Calculated properties

* amorphous HfO2 with 6.7 OH per nm², carrying the product of Ru(chd)(CO)3 → Ru(chd)(CO)2* + CO, reaction Ru(chd)(CO)2* + H2 → Ru(chd)(CO)(H2)* + CO, 1.19 nm² cell, gas at 10 Pa: transition-state theory on ωB97M-V//r²SCAN+rVV10 (remark: not checked against measurements; one patch of a glass that a learned potential made; with estimated vibrations) log10 of the net rate per site in s⁻¹ at 150 °C, for this reaction in the absence of competing ones -12.5, log10 of the net rate per site in s⁻¹ at 250 °C, for this reaction in the absence of competing ones -9.4, log10 of the net rate per site in s⁻¹ at 350 °C, for this reaction in the absence of competing ones -7.2, log10 of the net rate per site in s⁻¹ at 450 °C, for this reaction in the absence of competing ones -5.6